V_O with 2 added H near the a-Al2O3/a-InGaZnO4 interface (1.6 Å into the amorphous InGaZnO4 from interface 2) was studied in HSE06 hybrid DFT (remark: one site in one model; the passivant doesn't stay bonded at the defect; this method missed its lab check), where its isotropic Zn-67 hyperfine coupling of the atom with the most spin (charge state +1) equals 554.1 MHz.